DFT results

zinc-blende InP (F-43m), Nb on In's site, charge +2
functional: r2SCAN + T-matrix
remark: not checked against measurements; the defect's scattering is probably a little low; a weak resonance can come from the cell's size
resonant phonon-scattering frequency: 2.9 THz

Ce:Hf0.5Zr0.5O2 in the antipolar Pbca phase, 9.38 cation% Ce, stress-free, one quasi-random Zr15Hf14Ce3O64 cell
functional: HSE06 on r2SCAN+rVV10 geometries
remark: not checked against measurements
theoretical band gap (counting any defect levels): 4.06 eV

Ti3B4 (Immm)
functional: LAK
remark: not checked against measurements
product ρλ of resistivity and mean free path (constant mean free path, along a): 8.68 ×10⁻¹⁶ Ω m²
product ρλ of resistivity and mean free path (constant mean free path, along b): 19.6 ×10⁻¹⁶ Ω m²
product ρλ of resistivity and mean free path (constant mean free path, along c): 22.2 ×10⁻¹⁶ Ω m²
product ρλ of resistivity and mean free path (constant mean free path, averaged over directions): 14.2 ×10⁻¹⁶ Ω m²

monoclinic (P21/c) HfO2 with Si on 12.5% of the cation sites, stress-free, one quasi-random Hf28Si4O64 cell
functional: DFT-HSE06
remark: the monoclinic phase is strongly distorted
mean static permittivity (at fixed strain): 19.4
lowest principal static permittivity (at fixed strain): 15.1
middle principal static permittivity (at fixed strain): 19.6
highest principal static permittivity (at fixed strain): 23.4